Computed values

We ran RPBE on cubic perovskite potassium bismuthate (at 2 GPa) and found that its calculated band gap is 0.00 eV. Measurements on KBiO3 (phase not stated) at ambient pressure find a band gap of 2.04 eV.